Calculated properties

ordered Ga₀.₈Al₀.₁In₀.₁As₀.₂P₀.₈ (No. 5) | MACE-MPA-0 (machine-learned potential) | formation energy from the elements -0.41 eV/atom
LaAl₄ (No. 71), Y on the La site (YLa), 1/5 substitution | DFT-PBEsol | lattice constant a 4.260 Å | unit-cell edge length b 4.261 Å | c lattice constant 11.30 Å | average distance from the impurity site to the 16 nearest atoms 3.396 Å | lattice volume change on a per-atom basis -1.204 %
ordered AgGaS₁.₅Te₀.₅ (No. 5), Sn on the Ga site (SnGa), 1/8 substitution | hybrid DFT (HSE06) (remark: doubtful: it includes the strain energy of another functional's geometry) | substitution energy 1.91 eV
YAuO₂(101̄0) (No. 194), thickness t = 9.2 Å | DFT (r2SCAN) | mean NN distance 2.066 Å | slab thickness d between the centres of the outermost atoms 8.003 Å | shortest nearest-neighbor distance 2.015 Å
ZrReSe₄ (No. 2), neutral Zr on the Re site (ZrRe), pure-element reservoirs, 36-atom supercell | rVV10 (remark: doubtful: the cell isn't fully relaxed) | E_f -3.07 eV
Cs₂SiH₂F₄(010) (No. 12), thickness t = 8.8 Å | N12-SX | ionisation energy 6.67 eV
AuPd₂InSn₂ (No. 164) | PET-MAD-S 1.6 (machine-learned potential) | formation energy from the elements -0.26 eV/atom
InGaS2 (Cm) | r²SCAN+D3(BJ) (remark: doubtful: it relaxed to a cell whose proportions differ from the given one's by over 8%) | formation energy from the elements -0.73 eV/atom
TiNb₂Si₂ (No. 127), Al on the Si site (AlSi), 1/12 substitution | DFT (r2SCAN) | substitution energy 0.93 eV
Co₂NiAl₃ (No. 156) | EAM (force field) | C44 100.6 GPa | isotropic Poisson ratio (VRH) 0.307 | longitudinal sound velocity v_l (polycrystalline) 6.726 km/s | transverse sound velocity v_t of the polycrystalline aggregate 3.547 km/s | elastic-constant Debye temperature T_D 510.8 K
NbW, (010) film, about 11 Å thick ({100} on the underlying cubic axes) | DFT (r2SCAN) | electronic DOS in a window of about ±0.2 eV centered on the Fermi energy 0.898 states/eV per atom
BaH₂TeO₂F₄(100) (No. 31), thickness t = 4.1 Å | PBEsol+D3(BJ) | ionisation energy 6.80 eV